HI adsorbed on the I-precovered Al-terminated θ-CuAl2(001) surface (6.8 I atoms/nm²), 1.46 nm² cell
functional: rev-vdW-DF2
internal I-H bond length of the adsorbate: 1.64 Å